At the DFT-PBEsol level, monoclinic K2SiS3 in C2/m shows a hole mass (harmonic mean over directions) of 1.901 m_e.
According to DFT-PBEsol, Nb3VO8F4 in Pmm2 (on the lattice of TaNb3O8F4) (remark: doubtful) has a hole mass (harmonic mean over directions) of 1.711 m_e.
At the rVV10 level, monoclinic C6H18BGaO in P2_1/c (remark: doubtful) shows a hole mass (harmonic mean over directions) of 3.990 m_e.
According to DFT-r2SCAN, monoclinic Mg3As2 in C2/m has a hole mass (harmonic mean over directions) of 0.402 m_e.
At the DFT-r2SCAN level, monoclinic CdBr3 in C2 (remark: doubtful: it relaxed to a cell whose proportions differ from the given one's by over 8%) shows a hole mass (harmonic mean over directions) of 2.301 m_e.
At the DFT-r2SCAN level, orthorhombic CaPtO3 in Cmcm (remark: doubtful) shows a hole mass (harmonic mean over directions) of 1.998 m_e.
According to r2SCAN+D3(BJ), triclinic C4H6N4O3Te2 in P-1 has a hole mass (harmonic mean over directions) of 2.562 m_e.
At the PBEsol+D3(BJ) level, Ba2Si3O8 in P21 (+1.5% biaxial strain in the (001) plane) (remark: doubtful) shows a hole mass (harmonic mean over directions) of 4.164 m_e.
According to DFT-PBEsol, vacancy-ordered double perovskite Cs2PtCl6 (+0.8% uniaxial strain along [110]) (remark: doubtful) has a hole mass (harmonic mean over directions) of 3.260 m_e.
According to r2SCAN+D3(BJ), monoclinic C4H4S2 in P2_1 (remark: doubtful: two programs disagree under rVV10) has a hole mass (harmonic mean over directions) of 3.562 m_e.
At the DFT-PBEsol level, tetragonal Sn2ZrPbO6 in P4mm (at 5 GPa) (remark: doubtful) shows a hole mass (harmonic mean over directions) of 0.679 m_e.
According to WC, trigonal MgMnF6 in P312 (remark: doubtful) has a hole mass (harmonic mean over directions) of 5.177 m_e.
According to optB86b-vdW, monoclinic NaHSe in P2_1/m (+2.25% shear strain between [001] and [010]) has a hole mass (harmonic mean over directions) of 0.657 m_e.
At the DFT-PBEsol level, rhombohedral MgHgCd2Te4 in R3m (on the lattice of MgHgZn2Te4) shows a hole mass (harmonic mean over directions) of 0.149 m_e.
According to DFT-PBEsol, CaPdCl4 in I4/mcm has a hole mass (harmonic mean over directions) of 1.839 m_e.
According to SOGGA, monoclinic C6H3Cl2NO2 in P2_1/m (at 2 GPa) has a hole mass (harmonic mean over directions) of 3.581 m_e.
At the GLLB-SC level, monoclinic SrCaSnPbTe4 in P2/m (+2% uniaxial strain along [010]) shows a hole mass (harmonic mean over directions) of 0.375 m_e.
At the DFT-r2SCAN level, Li2CdSiS2Se2 in Cc (+1.5% biaxial strain in the (001) plane) shows a hole mass (harmonic mean over directions) of 0.872 m_e, an energy relative to the unstrained cell of 2.405 meV/atom and a mean in-plane stress, positive in tension of 1.221 GPa.
According to rev-vdW-DF2, Ba2SOCl2 in C2 (on the lattice of Ca2SOCl2) (remark: doubtful) has a hole mass (harmonic mean over directions) of 1.648 m_e.
According to DFT-PBEsol, trigonal Cu2C2N2TeSe in P3m1 has a hole mass (harmonic mean over directions) of 0.413 m_e and a median energy of the optical transitions of 4.623 eV.
According to vdW-DF2, monoclinic Y2ScAlO6 in C2/m has a hole mass (harmonic mean over directions) of 1.177 m_e.
At the LAK level, tetragonal Zn2SeS in P-4m2 shows a hole mass (harmonic mean over directions) of 0.412 m_e.
According to DFT (LDA), monoclinic GaAlN2 in Cm has a hole mass (harmonic mean over directions) of 0.600 m_e.
According to DFT-PBEsol, cubic Sc2Ti2O7 in Fd-3m (remark: doubtful) has a hole mass (harmonic mean over directions) of 1.038 m_e.